M'-type ytterbium orthotantalate
functional: r2SCAN meta-GGA
electron density of states mass: 21 m_e
effective density of conduction states at 300 K: 2.5e+21 per cm³
distance to the next conduction band of its spin: 0.00 eV
distance to the conduction bottom of the other spin: 3.37 eV
hole mass: 6.7 m_e
hole density of states mass: 4.6 m_e

Ga2 O7 Ra1 Sb2 (space group #155)
functional: r2SCAN meta-GGA
electron density of states mass: 3.6 m_e
effective density of conduction states at 300 K: 1.7e+20 per cm³
distance to the next conduction band: 0.98 eV
hole mass: 1.9 m_e
hole density of states mass: 2.0 m_e
effective density of valence states at 300 K: 6.9e+19 per cm³

monoclinic silver antimony disulfide (space group #15)
functional: r2SCAN meta-GGA
electron density of states mass: 1.2 m_e
effective density of conduction states at 300 K: 3.4e+19 per cm³
distance to the next conduction band: 0.16 eV
hole mass: 1.4 m_e
hole density of states mass: 2.8 m_e
effective density of valence states at 300 K: 1.2e+20 per cm³

Ag3 As2 O8 Sc1 (space group #12)
functional: r2SCAN meta-GGA
electron density of states mass: 0.39 m_e
effective density of conduction states at 300 K: 6.2e+18 per cm³
distance to the next conduction band: 2.42 eV
hole mass: 6.0 m_e
hole density of states mass: 9.9 m_e
effective density of valence states at 300 K: 7.8e+20 per cm³

MnGa2I8 (space group C2/m)
functional: r2SCAN+U+rVV10
electron density of states mass: 0.93 m_e
effective density of conduction states at 300 K: 2.3e+19 per cm³
distance to the next conduction band of its spin: 0.49 eV
hole mass: 4.0 m_e
hole density of states mass: 6.6 m_e
effective density of valence states at 300 K: 4.3e+20 per cm³

Bi2 Ge2 S5 (space group #164)
functional: r2SCAN+rVV10
electron density of states mass: 0.44 m_e
effective density of conduction states at 300 K: 7.2e+18 per cm³
distance to the next conduction band: 0.58 eV
hole mass: 0.49 m_e
hole density of states mass: 1.6 m_e
effective density of valence states at 300 K: 4.9e+19 per cm³

pyrochlore dysprosium ruthenate
functional: r2SCAN meta-GGA
electron density of states mass: 1.2 m_e
effective density of conduction states at 300 K: 3.2e+19 per cm³
distance to the next conduction band of its spin: 0.26 eV
hole mass: 2.1 m_e
hole density of states mass: 1.9 m_e
effective density of valence states at 300 K: 6.8e+19 per cm³

Np1 Rb3 Sc2 Te6 (space group #12)
functional: r2SCAN+rVV10
electron density of states mass: 1.7 m_e
effective density of conduction states at 300 K: 5.7e+19 per cm³
distance to the next conduction band of its spin: 0.04 eV
hole mass: 1.2 m_e
hole density of states mass: 1.3 m_e
effective density of valence states at 300 K: 3.9e+19 per cm³

Bi1 Eu2 Rb2 Sb1 (space group #99)
functional: r2SCAN+rVV10
electron density of states mass: 0.61 m_e
effective density of conduction states at 300 K: 1.2e+19 per cm³
distance to the next conduction band of its spin: 0.04 eV
distance to the conduction bottom of the other spin: 0.17 eV
hole mass: 50 m_e
hole density of states mass: 39 m_e

Dy(HCO2)3 (space group R3m)
functional: r2SCAN meta-GGA
electron density of states mass: 2.1 m_e
effective density of conduction states at 300 K: 7.5e+19 per cm³
distance to the next conduction band: 0.00 eV
hole mass: 2.1 m_e
hole density of states mass: 12 m_e
effective density of valence states at 300 K: 1.1e+21 per cm³

Fr1 O6 Pu1 Sb1 (space group #12)
functional: r2SCAN meta-GGA
electron density of states mass: 0.91 m_e
effective density of conduction states at 300 K: 2.2e+19 per cm³
distance to the next conduction band of its spin: 0.19 eV
distance to the conduction bottom of the other spin: 0.72 eV
hole mass: 8.8 m_e
hole density of states mass: 3.9 m_e

Cs3RbMg2Cl8 (space group P-3m1)
functional: r2SCAN+rVV10
electron density of states mass: 0.44 m_e
effective density of conduction states at 300 K: 7.3e+18 per cm³
distance to the next conduction band: 1.33 eV
hole density of states mass: 23 m_e
effective density of valence states at 300 K: 2.8e+21 per cm³
distance to the next valence band: 0.00 eV

Au1 Ge1 La3 Se7 (space group #173)
functional: r2SCAN+rVV10
electron density of states mass: 1.0 m_e
effective density of conduction states at 300 K: 2.5e+19 per cm³
distance to the next conduction band: 0.33 eV
hole mass: 1.1 m_e
hole density of states mass: 2.0 m_e
effective density of valence states at 300 K: 6.9e+19 per cm³

B2 Ca1 S6 Sn1 (space group #148)
functional: r2SCAN meta-GGA
electron density of states mass: 0.85 m_e
effective density of conduction states at 300 K: 2e+19 per cm³
distance to the next conduction band: 1.60 eV
hole mass: 0.95 m_e
hole density of states mass: 1.7 m_e
effective density of valence states at 300 K: 5.6e+19 per cm³

CsMn(HSO4)(SO4)·2H2O (space group #1)
functional: r2SCAN+U
electron density of states mass: 0.32 m_e
effective density of conduction states at 300 K: 4.5e+18 per cm³
distance to the next conduction band of its spin: 1.72 eV
distance to the conduction bottom of the other spin: 0.20 eV
hole mass: 10 m_e
hole density of states mass: 7.9 m_e

Br1 F5 Hg1 (space group #15)
functional: r2SCAN+rVV10
electron density of states mass: 1.9 m_e
effective density of conduction states at 300 K: 6.3e+19 per cm³
distance to the next conduction band: 1.28 eV
hole mass: 2.1 m_e
hole density of states mass: 2.0 m_e
effective density of valence states at 300 K: 7e+19 per cm³